Relaxed structures from a DFT study of these cases:
- an O vacancy with added F near the interface of SiO2 on Si(001) (model 2)
- an O vacancy near the interface of SiO2 on Si(001) (model 2)

They can include metastable forms and reference structures, such as a clean host or a free molecule. Learned potentials proposed many of the starting structures, and made any amorphous part.

A periodic cell (FH6O83Si167, charge -1), relaxed in r2SCAN:
257
Lattice="12.1738 0 0 0 12.1738 0 0.0833 -0.0539 29.9199" pbc="T T T"
H 12.109 8.203 0.057
Si 9.06 6.966 0.193
Si 7.021 10.763 0.535
O 7.84 7.946 0.65
Si 4.092 5.253 0.662
Si 0.92 0.425 0.815
O 8.594 5.586 0.903
H 3.512 1.246 1.092
Si 10.044 3.024 1.084
O 3.821 6.801 1.05
Si 11.148 7.774 1.088
O 2.025 11.434 1.138
Si 4.897 1.772 1.211
Si 0.007 4.113 1.227
Si 10.894 11.661 1.256
Si 7.297 8.853 1.929
O 2.957 9.111 1.876
Si 6.126 0.064 2.208
Si 8.713 4.61 2.217
Si 1.111 2.348 2.299
Si 4.715 3.768 2.367
Si 3.511 7.66 2.407
Si 9.893 1.166 2.473
Si 12.03 6.087 2.463
Si 10.969 9.672 2.463
Si 2.489 10.575 2.452
Si 6.717 4.293 3.526
Si 5.561 8.015 3.495
Si 7.902 0.682 3.632
Si 9.004 9.208 3.616
Si 4.327 11.511 3.61
Si 2.933 3.02 3.678
Si 1.769 6.694 3.704
Si 10.242 5.48 3.813
Si 0.61 10.241 3.825
Si 11.616 1.83 3.869
Si 6.099 6.143 4.89
Si 3.647 1.177 4.973
Si 7.279 2.499 4.987
Si 2.361 4.854 5.048
Si 9.606 7.37 5.04
Si 4.909 9.728 5.01
Si 8.459 11.015 5.015
Si 0.013 12.125 5.124
Si 10.939 3.676 5.15
Si 1.189 8.447 5.165
Si 5.453 1.851 6.347
Si 4.258 5.497 6.304
Si 1.856 0.585 6.412
Si 9.081 3.057 6.424
Si 7.823 6.726 6.401
Si 11.466 7.91 6.43
Si 3.069 9.111 6.397
Si 6.671 10.381 6.403
Si 10.3 11.566 6.403
Si 0.583 4.291 6.48
Si 6.06 0.035 7.738
Si 4.839 3.678 7.717
Si 3.642 7.289 7.741
Si 9.709 1.222 7.766
Si 1.212 2.421 7.769
Si 8.465 4.895 7.762
Si 12.105 6.11 7.813
Si 7.243 8.552 7.766
Si 10.896 9.752 7.776
Si 2.436 10.938 7.762
Si 7.887 0.612 9.111
Si 11.553 1.811 9.131
Si 3.021 3.065 9.122
Si 6.648 4.27 9.118
Si 1.792 6.74 9.119
Si 5.424 7.938 9.125
Si 9.071 9.144 9.125
Si 0.574 10.358 9.111
Si 4.238 11.599 9.102
Si 10.284 5.484 9.154
Si 12.163 -0.013 10.517
Si 3.613 1.22 10.487
Si 7.253 2.419 10.467
Si 10.916 3.637 10.482
Si 2.389 4.904 10.465
Si 6.051 6.115 10.468
Si 9.688 7.337 10.489
Si 1.169 8.559 10.501
Si 4.806 9.783 10.465
Si 8.495 10.974 10.489
Si 5.436 1.808 11.845
Si 9.082 2.995 11.821
Si 0.558 4.308 11.832
Si 4.223 5.514 11.814
Si 7.866 6.741 11.835
Si 6.629 10.406 11.798
Si 1.819 0.589 11.899
Si 11.498 7.955 11.864
Si 2.983 9.22 11.851
Si 10.334 11.534 11.877
Si 4.841 3.665 13.147
Si 8.466 4.856 13.111
Si 3.593 7.368 13.124
Si 7.251 8.624 13.146
Si 5.989 -0.024 13.247
Si 9.691 1.174 13.216
Si 1.212 2.479 13.155
Si 12.064 6.122 13.207
Si 10.943 9.744 13.321
Si 2.388 10.951 13.372
Si 11.56 1.866 14.477
Si 3.046 3.079 14.516
Si 6.674 4.253 14.488
Si 10.213 5.452 14.542
Si 1.752 6.806 14.451
Si 5.422 7.996 14.45
Si 7.837 0.535 14.573
Si 9.023 9.223 14.598
Si 0.569 10.312 14.802
Si 4.252 11.515 14.758
Si 2.463 5.008 15.715
Si 6.145 6.18 15.717
Si 9.104 7.166 15.728
Si 7.379 2.45 15.831
Si 10.951 3.655 15.871
Si 12.152 0.166 15.969
Si 3.654 1.31 15.958
Si 1.195 8.362 16.136
Si 4.897 9.591 16.122
Si 8.475 11.001 16.117
O 7.639 6.678 16.305
Si 0.536 4.684 17.045
Si 4.137 6.08 17.023
F 9.901 7.507 17.063
Si 10.118 0.231 17.191
Si 5.563 2.001 17.193
Si 9.334 2.549 17.182
Si 1.761 0.987 17.316
Si 3.252 8.291 17.317
Si 6.794 9.97 17.529
Si 0.633 6.853 17.944
O 5.344 3.37 18.045
H 2.132 12.062 18.244
O 6.044 0.879 18.27
Si 1.464 3.097 18.465
O 9.09 3.243 18.672
Si 4.288 4.441 18.656
O 10.65 9.85 18.707
O 11.52 7.28 18.902
O 3.177 8.707 18.926
O 2.926 3.621 18.989
Si 6.01 11.611 18.993
Si 10.678 11.402 19.209
Si 7.403 8.422 19.366
O 6.426 7.101 19.474
O 8.973 7.986 19.52
Si 10.538 8.419 19.468
O 4.514 11.405 19.592
O 0.574 2.925 19.815
O 12.153 11.754 19.821
O 4.919 4.973 20.051
Si 8.962 3.059 20.272
O 6.989 11.628 20.286
O 9.623 11.664 20.427
Si 3.072 8.394 20.512
O 8.131 1.725 20.604
Si 5.488 6.379 20.602
H 7.076 9.205 20.577
O 2.377 0.06 20.843
O 10.407 2.863 20.949
Si 8.252 0.159 20.98
O 8.241 4.33 20.978
O 4.223 7.332 20.966
O 1.587 7.938 20.983
O 11.134 8.739 20.952
Si 3.709 11.315 20.984
Si 11.984 2.759 21.208
Si 0.797 12.125 21.172
O 3.343 9.779 21.297
Si 0.141 7.942 21.719
O 0.219 1.317 21.811
O 11.806 6.409 21.803
O 6.391 5.968 21.898
O 4.622 11.817 22.219
O 0.184 3.872 22.304
Si 7.356 4.72 22.283
O 0.664 10.977 22.279
H 8.2 -0.028 22.431
O 6.541 3.388 22.742
Si 12.055 5.311 22.943
O 0.194 8.632 23.201
O 8.265 5.147 23.565
Si 0.074 10.21 23.55
O 1.181 5.803 23.748
Si 4.617 0.033 23.777
O 10.726 10.729 23.781
O 4.945 1.604 23.859
O 10.831 5.316 23.988
Si 6.131 2.646 24.119
O 3.159 11.896 24.407
Si 9.459 4.772 24.596
O 5.732 11.414 24.626
O 9.62 3.162 24.741
O 7.38 1.851 24.797
O 8.226 10.639 24.782
O 5.595 6.38 24.947
O 0.964 10.523 24.878
O 3.262 5.162 25.026
O 6.327 8.895 24.952
Si 9.751 11.085 25.019
O 5.575 3.77 25.131
O 9.701 0.527 25.236
Si 1.683 5.391 25.206
Si 6.742 10.404 25.349
Si 8.874 1.909 25.431
Si 4.774 5.104 25.509
Si 2.394 10.982 25.488
O 0.985 3.973 25.617
Si 6.052 7.617 25.879
O 3.308 9.704 25.885
O 9.211 5.452 26.055
O 1.335 6.606 26.228
O 10.328 10.169 26.22
O 2.906 2.446 26.628
O 7.391 7.246 26.704
O 0.449 1.552 26.816
Si 1.368 2.912 26.787
O 4.876 7.93 26.944
O 2.166 11.763 26.884
O 8.772 2.229 27.012
O 6.681 10.55 26.982
O 4.753 5.193 27.126
H 3.62 2.706 27.22
Si 8.295 6.028 27.259
Si 3.739 9.011 27.292
O 12.037 8.499 27.496
Si 1.115 7.433 27.604
Si 11.143 9.87 27.57
Si 0.912 0.231 27.669
O 7.324 4.827 27.776
O 12.021 11.204 27.854
O 2.443 8.306 27.952
O 5.438 2.943 28.086
O 1.091 3.704 28.154
Si 5.786 4.533 28.163
O 5.509 0.315 28.253
O 4.418 10.08 28.315
Si 5.837 10.888 28.353
O 9.283 0.156 28.486
Si 8.877 1.726 28.527
O 9.165 6.61 28.503
O 0.925 6.292 28.756
O 10.011 9.79 28.756
Si 5.864 1.691 29.039
O 1.269 0.755 29.165
O 7.46 1.829 29.293
Si 1.3 4.792 29.309
O 9.877 2.657 29.39
O 5.491 5.148 29.621
Si 9.391 11.098 29.575
O 2.882 4.707 29.728

A periodic cell (FH6O83Si167, charge -1), relaxed in r2SCAN:
257
Lattice="12.1738 0 0 0 12.1738 0 0.0833 -0.0539 29.9199" pbc="T T T"
H 12.123 8.178 0.052
Si 9.074 6.948 0.202
Si 7.031 10.744 0.537
Si 4.11 5.24 0.664
O 7.854 7.928 0.656
Si 0.935 0.405 0.816
O 8.609 5.568 0.91
O 3.855 6.791 1.049
H 3.528 1.23 1.102
Si 10.061 3.006 1.084
Si 11.166 7.753 1.089
O 2.044 11.416 1.137
Si 4.913 1.756 1.215
Si 0.025 4.095 1.22
Si 10.91 11.64 1.256
Si 7.316 8.837 1.935
O 2.981 9.094 1.874
Si 6.144 0.048 2.209
Si 8.734 4.59 2.223
Si 1.133 2.331 2.295
Si 4.736 3.753 2.368
Si 3.537 7.645 2.408
Si 9.915 1.148 2.473
Si 12.055 6.066 2.462
Si 10.991 9.652 2.463
Si 2.511 10.557 2.451
Si 6.739 4.274 3.529
Si 5.584 7.997 3.499
Si 7.925 0.661 3.632
Si 9.028 9.188 3.618
Si 4.348 11.491 3.61
Si 2.955 3.002 3.678
Si 1.795 6.675 3.703
Si 10.269 5.46 3.815
Si 0.634 10.221 3.826
Si 11.64 1.812 3.868
Si 6.128 6.127 4.894
Si 3.672 1.159 4.971
Si 7.303 2.478 4.986
Si 2.389 4.837 5.048
Si 9.635 7.349 5.043
Si 4.935 9.71 5.013
Si 8.486 10.993 5.016
Si 0.039 12.107 5.123
Si 10.967 3.656 5.152
Si 1.218 8.429 5.167
Si 5.479 1.828 6.345
Si 4.288 5.479 6.304
Si 1.882 0.567 6.41
Si 9.107 3.035 6.421
Si 7.854 6.705 6.405
Si 11.496 7.888 6.434
Si 3.098 9.094 6.402
Si 6.697 10.358 6.404
Si 10.329 11.542 6.403
Si 0.612 4.272 6.481
Si 6.088 0.012 7.736
Si 4.875 3.657 7.71
Si 3.676 7.27 7.742
Si 9.733 1.198 7.762
Si 1.243 2.403 7.769
Si 8.497 4.871 7.763
Si 12.137 6.088 7.818
Si 7.278 8.532 7.77
Si 10.931 9.73 7.782
Si 2.467 10.926 7.765
Si 7.915 0.587 9.111
Si 11.578 1.787 9.121
Si 3.059 3.048 9.114
Si 6.682 4.241 9.118
Si 1.828 6.718 9.122
Si 5.46 7.914 9.128
Si 9.105 9.127 9.133
Si 0.612 10.338 9.116
Si 4.272 11.583 9.107
Si 10.313 5.462 9.158
Si 3.663 1.218 10.489
Si 7.288 2.389 10.471
Si 10.938 3.605 10.477
Si 2.43 4.879 10.465
Si 6.091 6.085 10.467
Si 9.72 7.317 10.493
Si 1.213 8.537 10.506
Si 4.845 9.764 10.464
Si 8.529 10.959 10.5
Si 12.191 12.145 10.512
Si 9.112 2.963 11.829
Si 0.588 4.268 11.809
Si 4.266 5.487 11.819
Si 7.895 6.72 11.836
Si 6.663 10.38 11.802
Si 1.857 0.584 11.87
Si 5.481 1.795 11.87
Si 11.534 7.946 11.859
Si 3.034 9.195 11.856
Si 10.371 11.521 11.889
Si 8.504 4.833 13.101
Si 3.66 7.339 13.136
Si 7.309 8.607 13.147
Si 9.73 1.157 13.247
Si 1.243 2.454 13.151
Si 4.9 3.661 13.184
Si 12.101 6.085 13.16
Si 10.979 9.728 13.33
Si 2.422 10.961 13.328
Si 6.046 12.126 13.258
Si 1.785 6.754 14.406
Si 11.614 1.848 14.513
Si 3.078 3.038 14.514
Si 6.741 4.268 14.534
Si 10.248 5.455 14.508
Si 5.5 7.962 14.481
Si 7.884 0.495 14.613
Si 9.079 9.166 14.626
Si 4.274 11.495 14.731
Si 0.615 10.345 14.766
Si 2.54 4.991 15.697
Si 7.427 2.437 15.843
Si 6.314 6.209 15.804
Si 9.319 7.163 15.828
Si 10.976 3.673 15.86
Si 12.16 0.127 16.017
Si 3.685 1.268 15.959
Si 1.142 8.361 15.992
Si 4.859 9.562 16.106
Si 8.542 10.932 16.148
O 7.806 6.689 16.442
Si 11.085 8.377 16.903
Si 0.696 4.419 17.031
Si 4.208 6.024 17.044
Si 5.596 1.979 17.186
Si 9.365 2.585 17.213
Si 10.12 0.244 17.253
Si 1.838 0.79 17.347
Si 3.198 8.22 17.281
Si 6.765 9.94 17.528
F 0.309 5.669 17.988
O 5.363 3.333 18.065
H 2.221 11.784 18.167
O 6.047 0.846 18.256
Si 1.527 2.85 18.511
O 11.223 8.029 18.529
O 9.102 3.36 18.667
Si 4.281 4.361 18.696
O 3.021 8.536 18.896
O 2.943 3.498 19.037
Si 6.052 11.596 19.006
O 9.839 10.142 19.301
Si 7.224 8.381 19.365
Si 10.484 11.619 19.414
O 6.218 7.088 19.48
O 8.763 7.835 19.547
Si 10.193 8.603 19.612
O 4.56 11.368 19.622
O 0.519 2.84 19.792
O 12.061 11.618 19.866
O 4.866 4.895 20.111
Si 8.912 3.208 20.266
O 7.097 11.696 20.251
Si 2.95 8.321 20.497
O 7.896 1.992 20.573
Si 5.363 6.333 20.648
H 6.911 9.196 20.565
O 9.677 0.118 20.658
O 2.331 -0.001 20.792
O 1.45 7.92 20.945
Si 8.139 0.464 21.037
O 10.342 2.902 20.956
O 8.263 4.505 21
O 4.055 7.234 21.002
O 10.961 8.601 21.025
Si 3.673 11.26 20.961
Si 11.92 2.704 21.193
O 3.281 9.722 21.224
Si 0.756 12.054 21.172
Si 12.212 7.866 21.729
O 0.155 1.252 21.781
O 11.764 6.317 21.79
O 6.304 5.989 21.936
O 4.559 11.735 22.222
O 0.176 3.794 22.296
Si 7.344 4.793 22.312
O 0.681 10.924 22.303
H 7.953 0.3 22.483
O 6.59 3.421 22.767
Si 12.043 5.232 22.936
O 0.131 8.577 23.2
O 8.248 5.231 23.595
Si 12.238 10.157 23.564
O 1.172 5.75 23.72
Si 4.6 0.008 23.764
O 4.962 1.577 23.769
O 10.727 10.712 23.788
O 10.833 5.257 23.994
Si 6.122 2.634 24.102
O 3.146 11.903 24.422
Si 9.438 4.774 24.602
O 5.716 11.393 24.614
O 9.546 3.158 24.714
O 7.336 1.826 24.828
O 8.214 10.627 24.764
O 6.327 8.873 24.946
O 0.974 10.457 24.88
O 3.251 5.187 25.03
O 5.612 6.346 24.955
Si 9.738 11.076 25.015
O 5.513 3.731 25.112
O 9.679 0.52 25.218
Si 1.666 5.379 25.194
Si 6.732 10.387 25.338
Si 8.842 1.895 25.43
Si 4.76 5.087 25.509
Si 2.395 10.957 25.488
O 0.988 3.954 25.616
Si 6.061 7.594 25.877
O 3.334 9.694 25.873
O 9.23 5.442 26.07
O 1.293 6.602 26.196
O 10.31 10.165 26.222
O 2.921 2.425 26.595
O 7.401 7.235 26.706
O 0.461 1.535 26.813
Si 1.385 2.891 26.779
O 4.878 7.903 26.937
O 2.157 11.729 26.886
O 8.782 2.216 27.012
O 6.676 10.535 26.97
O 4.748 5.164 27.126
H 3.637 2.669 27.19
Si 8.3 6.016 27.265
Si 3.745 8.99 27.282
O 12.027 8.489 27.489
Si 1.103 7.419 27.584
Si 11.132 9.859 27.568
Si 0.911 0.212 27.67
O 7.324 4.811 27.762
O 2.437 8.288 27.92
O 12.011 11.194 27.851
O 5.447 2.918 28.08
O 1.131 3.68 28.151
Si 5.789 4.509 28.159
O 5.512 0.292 28.256
O 4.424 10.052 28.313
Si 5.841 10.865 28.351
O 9.292 0.141 28.488
Si 8.886 1.71 28.528
O 9.168 6.592 28.511
O 0.932 6.271 28.731
O 10.008 9.773 28.757
Si 5.872 1.669 29.04
O 1.277 0.732 29.163
O 7.467 1.811 29.29
Si 1.316 4.778 29.301
O 9.885 2.643 29.39
O 5.505 5.124 29.617
Si 9.398 11.084 29.58
O 2.894 4.707 29.734

A periodic cell (FH6O83Si167, charge -1), relaxed in r2SCAN:
257
Lattice="12.1738 0 0 0 12.1738 0 0.0833 -0.0539 29.9199" pbc="T T T"
H 12.11 8.198 0.058
Si 9.061 6.973 0.216
Si 7.019 10.762 0.554
Si 4.087 5.263 0.667
O 7.84 7.951 0.671
Si 0.93 0.424 0.808
O 8.597 5.591 0.92
H 3.522 1.252 1.107
Si 10.041 3.024 1.086
O 3.83 6.813 1.054
Si 11.154 7.778 1.099
O 2.036 11.44 1.143
Si 4.908 1.778 1.22
Si 12.174 4.117 1.236
Si 10.901 11.662 1.254
O 2.969 9.122 1.883
Si 7.302 8.859 1.951
Si 6.136 0.074 2.221
Si 8.719 4.612 2.231
Si 1.12 2.353 2.293
Si 4.725 3.78 2.367
Si 3.52 7.67 2.413
Si 9.906 1.168 2.476
Si 12.039 6.093 2.473
Si 10.98 9.68 2.469
Si 2.499 10.586 2.46
Si 6.723 4.305 3.533
Si 5.567 8.024 3.505
Si 7.917 0.69 3.639
Si 9.017 9.218 3.627
Si 4.335 11.524 3.619
Si 2.941 3.033 3.676
Si 1.779 6.706 3.711
Si 10.252 5.487 3.824
Si 0.619 10.254 3.832
Si 11.63 1.838 3.871
Si 6.111 6.156 4.899
Si 3.661 1.197 4.976
Si 7.294 2.511 4.988
Si 4.918 9.741 5.015
Si 8.474 11.025 5.024
Si 2.375 4.866 5.052
Si 9.62 7.38 5.051
Si 0.03 12.139 5.134
Si 10.955 3.685 5.157
Si 1.2 8.463 5.172
Si 5.471 1.868 6.347
Si 4.271 5.515 6.31
Si 1.875 0.608 6.418
Si 9.093 3.073 6.427
Si 7.834 6.74 6.409
Si 11.48 7.924 6.441
Si 3.079 9.134 6.402
Si 6.679 10.395 6.405
Si 10.315 11.578 6.411
Si 0.598 4.307 6.487
Si 6.072 0.052 7.735
Si 4.865 3.696 7.715
Si 3.65 7.311 7.74
Si 9.717 1.237 7.768
Si 1.231 2.441 7.778
Si 8.48 4.911 7.768
Si 12.123 6.126 7.825
Si 7.254 8.571 7.77
Si 10.917 9.769 7.788
Si 2.463 10.967 7.77
Si 7.892 0.629 9.111
Si 11.562 1.828 9.127
Si 3.05 3.088 9.119
Si 6.665 4.293 9.128
Si 1.812 6.759 9.129
Si 5.429 7.965 9.123
Si 9.082 9.165 9.128
Si 0.605 10.383 9.114
Si 4.267 11.627 9.121
Si 10.296 5.505 9.161
Si 12.176 0.009 10.516
Si 3.637 1.256 10.504
Si 7.257 2.431 10.471
Si 10.921 3.648 10.475
Si 2.426 4.92 10.465
Si 6.059 6.149 10.465
Si 9.7 7.366 10.489
Si 1.205 8.591 10.504
Si 4.843 9.809 10.482
Si 8.509 10.998 10.494
Si 9.084 3.002 11.812
Si 0.58 4.316 11.789
Si 4.25 5.543 11.83
Si 7.866 6.781 11.825
Si 11.526 7.991 11.838
Si 6.669 10.423 11.83
Si 1.827 0.633 11.893
Si 5.448 1.853 11.884
Si 3.025 9.245 11.861
Si 10.349 11.552 11.88
Si 8.421 4.869 13.05
Si 12.079 6.124 13.13
Si 3.68 7.412 13.139
Si 9.703 1.187 13.22
Si 1.206 2.516 13.157
Si 4.855 3.717 13.209
Si 7.344 8.66 13.197
Si 6.008 0.003 13.258
Si 10.974 9.768 13.327
Si 2.405 10.997 13.347
Si 10.21 5.468 14.388
Si 1.759 6.822 14.371
Si 11.562 1.894 14.488
Si 3.018 3.117 14.534
Si 6.706 4.312 14.532
Si 5.515 8.025 14.484
Si 7.854 0.549 14.582
Si 9.124 9.191 14.681
Si 4.243 11.554 14.747
Si 0.593 10.4 14.786
Si 2.472 5.077 15.708
Si 7.362 2.459 15.837
Si 10.817 3.679 15.793
Si 6.343 6.27 15.795
Si 9.388 7.134 15.823
Si 12.13 0.208 16.018
Si 3.626 1.333 15.964
Si 1.146 8.414 16.024
Si 4.862 9.626 16.108
Si 8.477 11.005 16.13
Si 0.273 5.144 16.373
O 7.848 6.722 16.427
Si 4.225 6.14 16.956
Si 11.511 7.127 16.961
Si 10.078 0.266 17.236
Si 5.532 2.016 17.176
Si 9.288 2.562 17.195
Si 3.223 8.293 17.286
Si 1.805 0.876 17.389
Si 6.737 10.029 17.526
O 5.295 3.396 18.004
H 2.203 11.86 18.183
O 5.958 0.927 18.308
F 0.26 3.544 18.348
Si 4.263 4.501 18.573
O 11.349 7.379 18.592
O 9.04 3.252 18.686
Si 1.568 2.766 18.846
O 2.832 3.758 18.797
O 10.67 9.914 18.753
O 3.042 8.536 18.919
Si 5.983 11.657 19.022
Si 7.317 8.456 19.307
Si 10.668 11.459 19.255
O 6.386 7.104 19.439
O 8.901 8.055 19.373
Si 10.472 8.448 19.405
O 4.498 11.389 19.641
O 12.149 11.845 19.841
O 4.864 4.965 20.008
Si 9.148 3.042 20.283
O 6.996 11.73 20.285
O 1.198 2.617 20.413
Si 3.033 8.296 20.521
H 7.02 9.212 20.547
O 9.631 11.599 20.506
Si 5.491 6.341 20.573
O 8.338 1.732 20.739
O 10.707 2.807 20.654
O 11.101 8.528 20.89
O 2.348 -0.003 20.965
Si 8.282 0.15 21.04
O 4.234 7.291 20.986
O 1.569 7.795 21.009
Si 3.685 11.245 21.026
O 8.502 4.293 21.102
O 3.289 9.704 21.26
Si 0.757 12.028 21.256
Si 12.105 2.583 21.419
Si 0.103 7.773 21.702
O 6.463 5.881 21.803
O 11.808 6.221 21.775
O 0.078 1.099 22.059
O 0.604 10.738 22.186
Si 7.443 4.675 22.281
O 4.631 11.682 22.258
H 8.155 12.085 22.478
O 12.213 3.697 22.564
O 6.609 3.338 22.697
Si 12.012 5.224 23.018
O 0.088 8.472 23.185
Si 12.207 10.06 23.522
O 8.232 5.147 23.627
Si 4.62 -0.013 23.793
O 4.976 1.557 23.793
O 1.167 5.747 23.753
O 10.713 10.646 23.777
Si 6.155 2.61 24.072
O 10.796 5.373 24.058
O 3.146 11.877 24.402
Si 9.438 4.77 24.645
O 9.624 3.156 24.735
O 5.717 11.399 24.689
O 7.391 1.828 24.787
O 0.979 10.41 24.802
O 8.217 10.628 24.796
O 5.592 6.365 24.929
O 3.262 5.142 25.014
O 6.329 8.877 24.976
Si 9.751 11.057 25.012
O 5.567 3.744 25.056
O 9.719 0.506 25.195
Si 1.687 5.373 25.217
Si 8.89 1.886 25.416
Si 6.743 10.383 25.384
Si 4.782 5.076 25.476
Si 2.374 10.929 25.454
O 0.987 3.964 25.65
Si 6.04 7.588 25.886
O 3.309 9.675 25.874
O 9.201 5.418 26.111
O 1.343 6.606 26.216
O 10.323 10.159 26.226
O 2.9 2.411 26.636
O 7.366 7.206 26.724
O 0.436 1.538 26.822
Si 1.366 2.89 26.808
O 2.109 11.714 26.839
O 4.855 7.895 26.943
O 8.795 2.199 26.998
O 6.698 10.522 27.015
O 4.773 5.154 27.092
H 3.62 2.674 27.22
Si 8.279 6.007 27.3
Si 3.731 8.991 27.29
O 12.024 8.486 27.492
Si 1.105 7.423 27.599
Si 11.127 9.855 27.582
Si 0.896 0.208 27.663
O 7.324 4.792 27.812
O 11.998 11.192 27.871
O 2.428 8.301 27.953
O 5.42 2.92 28.087
O 1.102 3.672 28.181
Si 5.776 4.508 28.164
O 5.499 0.293 28.263
O 4.416 10.059 28.309
Si 5.834 10.868 28.374
O 9.283 0.143 28.489
Si 8.881 1.713 28.522
O 9.151 6.613 28.526
O 0.908 6.274 28.738
O 9.995 9.775 28.765
Si 5.859 1.673 29.043
O 1.288 0.727 29.15
O 7.456 1.821 29.271
Si 1.29 4.785 29.318
O 9.871 2.651 29.39
O 5.469 5.15 29.605
Si 9.387 11.09 29.586
O 2.87 4.722 29.742
